First-principles data

clean copper (111) surface, ordered monolayer of the thiol C11H25NS (R-SH → RS* + ½ H2, R = 11-aminoundecyl), grafting density 3.64 molecules/nm², 1 per simulation cell by BEEF-vdW on rev-vdW-DF2 geometries (remark: not checked against measurements) -> work function of the bare surface 4.99 eV